[ωB97M-V/SMD//B3LYP-D4] first transition state in the aqueous cleavage of the Si-Ge bond of SiH2(GeH3)-GeH3 (a cluster model of SiGe) by HF with acetic acid, 3 further explicit waters, etchant at 1 mol/L, its parts already together, associative path; at this point: Si-F forms and 2 H transfers: WBI of the Si–Ge bond to the leaving group = 0.83, IAO net charge q(Si) of the central atom = 0.52 e, partial charge on the leaving germanium from intrinsic atomic orbital analysis = 0.07 e, Si-F Wiberg bond order (forming bond) = 0.22
[ωB97M-V/SMD//B3LYP-D4] the first intermediate in the aqueous cleavage of the Si-Ge bond of Si(OSiH3)(GeH3)2-GeH3 (a cluster model of SiGe under its native oxide) by HF2⁻, 3 further explicit waters, etchant at 1 mol/L, associative path; at this point: adduct: WBI of the Si–Ge bond to the leaving group = 0.93, IAO net charge q(Si) of the central atom = 0.71 e, partial charge on the leaving germanium from intrinsic atomic orbital analysis = 0.18 e, Si-F WBO (newly formed bond) = 0.28
[ωB97M-V/SMD//B3LYP-D4] second TS of hydrolytic Si–Ge bond scission by H2O in aqueous SiH2F-GeH3 (a molecular model of SiGe), 3 further explicit waters, in pure water, associative path; at this point: Si-Ge breaks: WBI of the Si–Ge bond to the leaving group = 0.15, IAO net charge q(Si) of the central atom = 1.40 e, partial charge on the leaving germanium from intrinsic atomic orbital analysis = -0.36 e
[ωB97M-V/SMD//B3LYP-D4] second TS of hydrolytic Si–Ge bond scission by H2O in aqueous SiH(GeH3)2-GeH3 (a molecular model of SiGe), 3 further explicit waters, in pure water, associative path; at this point: Si-Ge breaks: WBI of the Si–Ge bond to the leaving group = 0.24, IAO net charge q(Si) of the central atom = 0.66 e, partial charge on the leaving germanium from intrinsic atomic orbital analysis = -0.33 e
[ωB97M-V/SMD//B3LYP-D4] second TS of F⁻-induced Si–Ge bond scission in aqueous SiF3-GeH3 (a molecular model of SiGe), 3 further explicit waters, etchant at 1 mol/L, associative path; at this point: Si-O forms: WBI of the Si–Ge bond to the leaving group = 0.86, IAO net charge q(Si) of the central atom = 1.72 e, partial charge on the leaving germanium from intrinsic atomic orbital analysis = 0.10 e, Si-O Wiberg bond order (forming bond) = 0.10
[ωB97M-V/SMD//B3LYP-D4] second transition state in the aqueous oxidation of the Si-Ge bond of Si(GeH3)(OH)2-GeH3 (a cluster model of SiGe) by H2O2 with HCl, 3 further explicit waters, etchant at 1 mol/L, its parts already together, multistep oxidation; at this point: Ge-O forms, Si-Ge breaks, O-O breaks and H transfer: WBI of the Si–Ge bond to the leaving group = 0.67, IAO net charge q(Si) of the central atom = 1.25 e, partial charge on the leaving germanium from intrinsic atomic orbital analysis = 0.13 e
[ωB97M-V/SMD//B3LYP-D4] the first intermediate in the aqueous cleavage of the Si-Ge bond of SiH(SiH3)2-GeH3 (a cluster model of SiGe) by F⁻, 3 further explicit waters, etchant at 1 mol/L, associative path; at this point: adduct: WBI of the Si–Ge bond to the leaving group = 0.77, IAO net charge q(Si) of the central atom = 0.35 e, partial charge on the leaving germanium from intrinsic atomic orbital analysis = 0.01 e, Si-F WBO (newly formed bond) = 0.24
[ωB97M-V/SMD//B3LYP-D4] second transition state of Si-Ge bond breaking during aqueous etching of SiGe with HF (modeled by the SiF3-GeH3 cluster), 3 further explicit waters, etchant at 1 mol/L, associative path; at this point: Si-Ge breaks: WBI of the Si–Ge bond to the leaving group = 0.17, IAO net charge q(Si) of the central atom = 2.13 e, partial charge on the leaving germanium from intrinsic atomic orbital analysis = -0.35 e